DFT results

Task: estimate the r2SCAN+rVV10 result for BeBr₂ [Ibam, No. 72] (calculated at 300 K).
Answer: cubic forces at classical thermal displacements percent of harmonic 20, four phonon percent of heat carrying phonons scattering 22 and tunnelling percent of conductivity 4

Task: estimate the r2SCAN+rVV10 result for ordered FeTe₀.₂₅Se₀.₇₅ [Amm2, No. 38] (calculated at 300 K).
Answer: cubic forces at classical thermal displacements percent of harmonic 22, four phonon percent of heat carrying phonons scattering 23 and tunnelling percent of conductivity 2

Q: What does r2SCAN+rVV10 give for Ca₆S₅ [C2/m, No. 12] (calculated at 300 K)?
A: The cubic forces at classical thermal displacements percent of harmonic is 18 and the four phonon percent of heat carrying phonons scattering is 10.

Q: What does r²SCAN give for Nd₃WO₆(BO₃) [P6₃, No. 173] (calculated at 600 K)?
A: The cubic forces at classical thermal displacements percent of harmonic is 20, the four phonon percent of heat carrying phonons scattering is 13 and the tunnelling percent of conductivity is 36.

Task: estimate the r2SCAN+rVV10 result for BaSr₂S₃ [Immm, No. 71] (calculated at 300 K).
Answer: cubic forces at classical thermal displacements percent of harmonic 18, four phonon percent of heat carrying phonons scattering 7 and tunnelling percent of conductivity 2

Task: estimate the r2SCAN+rVV10 result for Cs2CaThTe4 [P2/m] (at 300 K).
Answer: cubic forces at classical thermal displacements percent of harmonic 22, four phonon percent of heat carrying phonons scattering 9 and tunnelling percent of conductivity 5

Q: What does r²SCAN give for Ni3PdSi4 [P21/m] (at 300 K)?
A: The cubic forces at classical thermal displacements percent of harmonic is 18, the four phonon percent of heat carrying phonons scattering is 3 and the tunnelling percent of conductivity is 4.

Task: estimate the r²SCAN result for CaGeWO6 [P-31c] (at 300 K).
Answer: cubic forces at classical thermal displacements percent of harmonic 14, four phonon percent of heat carrying phonons scattering 5 and tunnelling percent of conductivity 8

Q: What does r2SCAN+U give for SrCrF₄ [I4/mcm, No. 140] (calculated at 600 K)?
A: The cubic forces at classical thermal displacements percent of harmonic is 29, the four phonon percent of heat carrying phonons scattering is 23 and the tunnelling percent of conductivity is 22.

Q: What does r²SCAN give for güggenite (Cu₂MgO₃) (calculated at 600 K)?
A: The cubic forces at classical thermal displacements percent of harmonic is 27, the four phonon percent of heat carrying phonons scattering is 12 and the tunnelling percent of conductivity is 7.

Q: What does r²SCAN give for SrMg₃(P₂O₇)₂ [P2₁/c, No. 14] (calculated at 600 K)?
A: The cubic forces at classical thermal displacements percent of harmonic is 18, the four phonon percent of heat carrying phonons scattering is 10 and the tunnelling percent of conductivity is 33.

Task: estimate the r2SCAN+U result for Sr₄CrTaO₈ [Cmmm, No. 65] (calculated at 300 K).
Answer: cubic forces at classical thermal displacements percent of harmonic 13, four phonon percent of heat carrying phonons scattering 15 and tunnelling percent of conductivity 11

Q: What does r2SCAN+rVV10 give for Sb₂S₃ [P1̄, No. 2] (calculated at 300 K)?
A: The cubic forces at classical thermal displacements percent of harmonic is 18, the four phonon percent of heat carrying phonons scattering is 12 and the tunnelling percent of conductivity is 16.

Task: estimate the r²SCAN result for half-Heusler ZrIrAs (calculated at 300 K).
Answer: cubic forces at classical thermal displacements percent of harmonic 13, four phonon percent of heat carrying phonons scattering 4 and tunnelling percent of conductivity 1

Task: estimate the r²SCAN result for Cr₅B₃ [I4/mcm, No. 140] (calculated at 600 K).
Answer: cubic forces at classical thermal displacements percent of harmonic 16, four phonon percent of heat carrying phonons scattering 8 and tunnelling percent of conductivity 1

Task: estimate the r2SCAN+U result for AgNi₂TeO₆ [P1, No. 1] (calculated at 600 K).
Answer: cubic forces at classical thermal displacements percent of harmonic 22, four phonon percent of heat carrying phonons scattering 14 and tunnelling percent of conductivity 15

Task: estimate the r2SCAN+rVV10 result for Y₂TeS₂ [Immm, No. 71] (calculated at 300 K).
Answer: cubic forces at classical thermal displacements percent of harmonic 18, four phonon percent of heat carrying phonons scattering 23 and tunnelling percent of conductivity 2

Q: What does r2SCAN+U give for TiGeMoO6 [P-31c] (at 300 K)?
A: The cubic forces at classical thermal displacements percent of harmonic is 13, the four phonon percent of heat carrying phonons scattering is 4 and the tunnelling percent of conductivity is 8.

Task: estimate the r²SCAN result for RbZnBP₂O₈ [P1̄, No. 2] (calculated at 300 K).
Answer: cubic forces at classical thermal displacements percent of harmonic 13, four phonon percent of heat carrying phonons scattering 17 and tunnelling percent of conductivity 24

Q: What does r²SCAN give for MnP-type NiSi [Pnma] (at 300 K)?
A: The cubic forces at classical thermal displacements percent of harmonic is 17, the four phonon percent of heat carrying phonons scattering is 3 and the tunnelling percent of conductivity is 1.

Task: estimate the r2SCAN+rVV10 result for CdIn₂SiAs₄ [I4̄2m, No. 121] (calculated at 600 K).
Answer: cubic forces at classical thermal displacements percent of harmonic 25, four phonon percent of heat carrying phonons scattering 24 and tunnelling percent of conductivity 3

Q: What does r²SCAN give for ZnAl₂SeS₃ [P1, No. 1] (calculated at 300 K)?
A: The cubic forces at classical thermal displacements percent of harmonic is 17, the four phonon percent of heat carrying phonons scattering is 6 and the tunnelling percent of conductivity is 0.00.

Q: What does r2SCAN+U give for Sr₄FeNbO₈ [Cmmm, No. 65] (calculated at 300 K)?
A: The cubic forces at classical thermal displacements percent of harmonic is 14, the four phonon percent of heat carrying phonons scattering is 25 and the tunnelling percent of conductivity is 27.

Task: estimate the r²SCAN result for Hf₂ZrNi₄Bi₄ [I4̄2m, No. 121] (calculated at 600 K).
Answer: cubic forces at classical thermal displacements percent of harmonic 20, four phonon percent of heat carrying phonons scattering 6 and tunnelling percent of conductivity 4